At the ωB97M-V without VV10//ωB97X-D3(BJ) level, gaseous Ir(CO) (name: carbonyliridium) shows a permanent dipole moment (PDM) of 2.90 D.

According to PBE0-D3(BJ), gaseous Sc(NEtMe)3 has a dipole moment of the molecule, μ of 1.49 D, an ε_HOMO of -5.49 eV, a computed HOMO–LUMO gap of 4.80 eV, an E_ZPVE of 860.9 kJ/mol, a standard entropy S° at 298 K of 596 J/(mol K) and a strongest IR band position (harmonic) of 2940 cm⁻¹.

According to PBE0-D3(BJ), gaseous HfCp2(OMe)2 has a dipole moment of the molecule, μ of 0.66 D, an ε_HOMO of -6.36 eV, a computed HOMO–LUMO gap of 6.13 eV, an E_ZPVE of 660.7 kJ/mol, a standard entropy S° at 298 K of 548 J/(mol K) and a strongest IR band position (harmonic) of 816 cm⁻¹.

At the ωB97M-V without VV10//ωB97X-D3(BJ) level, gaseous Zn(OSiMe3)2 (name: bis(trimethylsiloxo)zinc) shows a permanent dipole moment (PDM) of 0.97 D.

At the PBE0-D3(BJ) level, gaseous Hf(NMe2)3(NiPr2) shows a dipole moment of the molecule, μ of 0.43 D, an ε_HOMO of -5.59 eV, a computed HOMO–LUMO gap of 5.32 eV, an E_ZPVE of 1149.8 kJ/mol, a standard entropy S° at 298 K of 718 J/(mol K) and a strongest IR band position (harmonic) of 2958 cm⁻¹.

According to scalar-relativistic r2SCAN, the Cr–Mo pair (neutral atoms, isolated) (lowest electronic state found, positive if the Mo end is positive) has a dipole moment at a separation of 0.6 Å of 2.83 D, a dipole moment at a separation of 0.7 Å of -1.40 D, a dipole moment at a separation of 0.8 Å of -1.21 D, a dipole moment at a separation of 0.9 Å of -1.13 D, a dipole moment at a separation of 1 Å of -1.07 D and a dipole moment at a separation of 1.1 Å of -0.90 D.

At the PBE0-D3(BJ) level, gaseous NiCl2(NMe3) shows a dipole moment of the molecule, μ of 5.99 D, an ε_HOMO of -7.66 eV, a computed HOMO–LUMO gap of 4.55 eV, an E_ZPVE of 330.8 kJ/mol, a standard entropy S° at 298 K of 433 J/(mol K) and a strongest IR band position (harmonic) of 3031 cm⁻¹.

At the PBE0-D3(BJ) level, gaseous AlCp shows a static dipole moment of 1.09 D, an ε_HOMO of -6.00 eV, a computed HOMO-LUMO gap of 5.73 eV, a zero-point energy, E_ZPE of 220.6 kJ/mol and a standard entropy S° at 298 K of 290 J/(mol K).